{"formula": "[In(C2H3N3)(OH)(H2O)4]²⁺(aq)", "case": "octahedral, singlet, ligand bound by 1 ring N, protonated at ring N; ligand, in any protonation state: 1,2,4-triazole", "xc": "ωB97M-V/SMD//B3LYP-D4 with no outer waters", "intrinsic atomic orbital (IAO) charge of the In atom [e]": 1.63, "intrinsic atomic orbital charge on the 1,2,4-triazole ligand [e]": 0.33, "mean IAO partial charge on the H₂O ligands [e]": 0.16, "sum of IAO atomic charges over the OH ligand [e]": -0.61, "intrinsic atomic orbital (IAO) charge of the most positive hydrogen [e]": 0.442}
{"formula": "[In(NH3)(OH)(H2O)4]²⁺(aq)", "case": "singlet octahedral complex", "xc": "ωB97M-V/SMD//B3LYP-D4 with no outer waters", "intrinsic atomic orbital (IAO) charge of the In atom [e]": 1.67, "intrinsic atomic orbital charge on the ammonia ligand [e]": 0.25, "sum of IAO atomic charges over the OH ligand [e]": -0.61, "mean IAO partial charge on the H₂O ligands [e]": 0.17, "intrinsic atomic orbital (IAO) charge of the most positive hydrogen [e]": 0.442}
{"formula": "aqueous-phase [In(C3H3NS)(H2O)5]3+", "case": "octahedral, singlet, ligand bound by 1 ring N; ligand, in any protonation state: thiazole", "xc": "ωB97M-V/SMD//B3LYP-D4 with no outer waters", "intrinsic atomic orbital (IAO) charge of the In atom [e]": 1.71, "intrinsic atomic orbital charge on the thiazole ligand [e]": 0.31, "mean IAO partial charge on the H₂O ligands [e]": 0.20, "intrinsic atomic orbital (IAO) charge of the most positive hydrogen [e]": 0.449}